First-principles data

| compound | space group | system | theory | bulk modulus [GPa] |
|---|---|---|---|---|
| Sc-Ni-Bi compound ScNiBi | F4̄3m | on the lattice of YNiBi | r2SCAN | 57 |